{"formula": "GaAlAsSb", "sg": "Pmm2", "case": "-3% biaxial strain in the (001) plane, other dimensions held", "xc": "SevenNet-0+D3(BJ) (machine-learned potential)", "energy relative to the unstrained structure [meV per atom]": 18.62, "average in-plane stress (tensile positive) [GPa]": -4.140}
{"formula": "CdCoC2S6", "sg": "R-3", "xc": "PET-OMat-S (machine-learned potential)", "lowest optical-branch frequency at the BZ center (negative for an imaginary mode) [cm⁻¹]": 42.33}
{"formula": "MoWAl2N4", "sg": "P3m1", "case": "-0.75% uniaxial strain parallel to [0001]", "xc": "DFT (PBEsol)", "volume per atom [Å³ per atom]": 11}
{"formula": "cubic lanthanum aluminate", "case": "+1% (001) biaxial strain, out-of-plane dimension fixed", "xc": "PET-OMat-S (machine-learned potential)", "energy relative to the unstrained structure [meV per atom]": 2.989, "average in-plane stress (tensile positive) [GPa]": 4.238}
{"formula": "Ba2TiSnO6", "sg": "P4/mmm", "xc": "DFT (PBE)", "calculated band gap [eV]": 2.7}
{"formula": "rock-salt germanium carbide", "xc": "DFT (PBEsol)", "DOS within ~0.2 eV of EF [states/eV per atom]": 0.423, "average electron speed at the Fermi level [10⁵ m/s]": 6.998}
{"formula": "TiCoNi2Al2", "sg": "Amm2", "xc": "EAM (force field)", "remark": "doubtful: it relaxed to a cell whose proportions differ from the given one's by over 8%", "lowest optical-branch frequency at the BZ center (negative for an imaginary mode) [cm⁻¹]": 148.1}
{"formula": "LiAgCl2", "sg": "R-3m", "case": "-1% uniaxial strain parallel to [0001]", "xc": "DFT (PBE)", "volume per atom [Å³ per atom]": 20}
{"formula": "ordered WS1.5Se0.5", "case": "nanosheet", "xc": "DFT-LDA", "remark": "doubtful", "IP [eV]": 5.6}
{"formula": "ZrTi2GeO8", "sg": "P2", "case": "+3% uniaxial strain along [010], other dimensions held", "xc": "HSE06 hybrid DFT", "calculated band gap [eV]": 4.2}
{"formula": "MnAg", "sg": "Pm-3m", "xc": "DFT (PBE)", "remark": "not the ground state", "volume per atom [Å³ per atom]": 17}
{"formula": "ordered PtGe0.125Si0.875", "sg": "Cm", "xc": "DFT (PBE)", "average distance from the Pt site to its 10 nearest neighbors [Å]": 2.708}